Computed values

Within optB88-vdW, HfVSi2 [Pmmm, no. 47] is found to have a density of states within about 0.2 eV of the Fermi energy of 0.718 states/eV per atom.

Within HSE06@PBE, HfZrO4 [Pmmn, no. 59] is found to have a computed VBM–CBM gap of 6.25 eV.

Within r2SCAN meta-GGA, RbAgCl2 [P-3m1, no. 164] is found to have an electron band mass of 0.37 m_e.

Within GFN1-xTB (tight binding), Ti5Nb2N7 [C2/m, no. 12] (C2/m ordering, 48% unlike pairs) is found to have a V/N of 8.6 Å^3/atom.